[r²SCAN] SnZnSr2O5 in Cmc21, no. 36: number of 2p electrons per oxygen atom in filled states = 5.2, occupied O 2p band center relative to the valence band maximum = -1.93 eV